{"formula": "CuPt3", "sg": "P4/mmm", "case": "at the lattice parameters of Au3Cu", "xc": "PBEsol", "electrical resistivity at 300 K [μΩ cm]": 20.3}
{"formula": "MoRhRu5W", "sg": "Amm2", "xc": "PBEsol", "lowest optical phonon frequency at Γ (imaginary shown as negative) [cm^-1]": 115.3, "total EPC strength λ": 0.407, "300 K electron mean free path [nm]": 6.812}
{"formula": "B3InSb4", "sg": "Cm", "xc": "OFR2", "theoretical band gap [eV]": 0.00}
{"formula": "Al5CoNi4", "sg": "P4/mmm", "xc": "r²SCAN", "atomic volume [Å³ per atom]": 11.6}
{"formula": "Ge2S10Sn3", "sg": "P-3m1", "case": "-1.6% biaxial strain parallel to (0001)", "xc": "rVV10", "theoretical smallest direct gap [eV]": 0.914}
{"formula": "CaLi4Sb2", "sg": "R-3m", "xc": "PET-OMat-S+D3(BJ) (machine-learned potential)", "formation energy [eV/atom]": -0.80}
{"formula": "AgBa2LuO4", "sg": "P4/mmm", "xc": "r²SCAN", "remark": "doubtful: two programs disagree under PBEsol", "lowest optical phonon frequency at Γ (imaginary shown as negative) [cm^-1]": 42.54}
{"formula": "HfIr6Pt3Zr2", "sg": "C2/m", "xc": "PBEsol", "atomic volume [Å³ per atom]": 15.4}
{"formula": "BaO8PbTi3", "sg": "Cm", "xc": "HSE06", "formation energy [eV/atom]": -2.89}
{"formula": "MgGeBi2", "sg": "I-42d", "xc": "HSE06", "atomic volume [Å³ per atom]": 34.2}
{"formula": "CaN4SrZr2", "sg": "P4mm", "xc": "LDA", "remark": "doubtful", "electron effective mass m* [m_e]": 0.30}
{"formula": "AuPd", "sg": "I4_1/amd", "case": "at the lattice parameters of PtPd", "xc": "r²SCAN", "N(E) within ~0.2 eV of E_F [states/eV per atom]": 0.569, "directionally averaged bare plasma frequency [eV]": 5.089, "ħω_p,ab [eV]": 5.135, "Drude plasma energy ħω_p along the c axis [eV]": 4.995, "(ρλ)_avg over directions [10⁻¹⁶ Ω m²]": 15.41, "basal-plane ρλ [10⁻¹⁶ Ω m²]": 15.46}
{"formula": "CoP2RuSc", "sg": "I-4m2", "xc": "r²SCAN", "electrical resistivity at 300 K [μΩ cm]": 20.8}
{"formula": "Al2Ni3PdTi2", "sg": "P-4m2", "case": "strained +4.5% in shear between [001] and [100]", "xc": "r²SCAN", "average nearest-neighbor distance [Å]": 2.489, "shortest Pd–neighbor distance in the first coordination shell [Å]": 2.534, "largest Pd–ligand distance in the first coordination shell [Å]": 2.659}
{"formula": "AsBaPd", "sg": "P-6m2", "xc": "PBEsol", "atomic volume [Å³ per atom]": 25.3}
{"formula": "SSeTe2Zn4", "sg": "P3m1", "xc": "r2SCAN+D3(BJ)", "electron effective mass m* [m_e]": 0.16}
{"formula": "GaIn4N5", "sg": "R-3m", "xc": "PBEsol", "lowest optical phonon frequency at Γ (imaginary shown as negative) [cm^-1]": 73.01}
{"formula": "IOTl3", "sg": "Pm-3m", "xc": "r²SCAN", "density [g/cm3]": 8.308, "average nearest-neighbor distance [Å]": 2.884, "unit cell dimension a [Å]": 5.326, "⟨d_NN⟩ (Tl site, 2-fold coordination) [Å]": 2.663}
{"formula": "AlIr2Zn", "sg": "Fm-3m", "xc": "HSE06", "atomic volume [Å³ per atom]": 13.4}
{"formula": "HfSnTi2", "sg": "Cmcm", "xc": "PBEsol", "atomic volume [Å³ per atom]": 18.5}
{"formula": "AuPdZr2", "sg": "Fm-3m", "xc": "WC", "atomic volume [Å³ per atom]": 18.9}
{"formula": "MgO2Zn", "sg": "P3m1", "case": "-1% biaxial strain parallel to (0001)", "xc": "rigid-ion Morse (force field)", "atomic volume [Å³ per atom]": 11.8}
{"formula": "As3SbSe2Te4", "sg": "R3m", "xc": "HISS", "theoretical band gap [eV]": 0.50}
{"formula": "CuAg", "sg": "P-6m2", "xc": "HSE06", "elastic stiffness c13 [GPa]": 64.51, "elastic stiffness c33 [GPa]": 161.1, "elastic stiffness c44 [GPa]": 26.68, "Poisson's ratio (Hill)": 0.355, "longitudinal wave speed c_L in a polycrystal [km/s]": 3.933, "transverse elastic wave velocity in the polycrystal [km/s]": 1.863}
{"formula": "Sr2CuZn", "sg": "Amm2", "xc": "vdW-DF2", "theoretical band gap [eV]": 0.00}
{"formula": "Ga2GeRb2Si", "sg": "Amm2", "xc": "GW (G0W0@r2SCAN)", "theoretical band gap [eV]": 0.20}
{"formula": "Al3Au2Sc2Zn", "sg": "P-4m2", "xc": "SevenNet-l3i5 (machine-learned potential)", "elastic stiffness c44 [GPa]": 14.30, "Poisson's ratio (Hill)": 0.409, "longitudinal wave speed c_L in a polycrystal [km/s]": 4.081, "transverse elastic wave velocity in the polycrystal [km/s]": 1.604, "Debye temperature Θ_D from the average sound velocity [K]": 208.7}
{"formula": "Cl6CsLiTe", "sg": "P312", "xc": "PBEsol", "formation energy [eV/atom]": -1.29}
{"formula": "Al3AsPSb", "sg": "Cm", "xc": "r²SCAN", "⟨d_NN⟩ (Al site, 4-fold coordination) [Å]": 2.503}
{"formula": "LuN3W", "sg": "R3c", "xc": "LDA", "remark": "doubtful", "hole conductivity effective mass (directional harmonic mean) [m_e]": 0.921}
{"formula": "zinc-blende GaN", "sg": "F-43m", "case": "-1.2% biaxial strain in the (110) plane", "xc": "LDA", "strain energy [meV/atom]": 4.231, "mean in-plane stress (negative in compression) [GPa]": -5.123}
{"formula": "LaPdTe", "sg": "P-6m2", "xc": "PET-OMat-S (machine-learned potential)", "elastic stiffness c44 [GPa]": 35.79, "Poisson's ratio (Hill)": 0.313, "longitudinal wave speed c_L in a polycrystal [km/s]": 3.863, "transverse elastic wave velocity in the polycrystal [km/s]": 2.014, "Debye temperature Θ_D from the average sound velocity [K]": 227.5}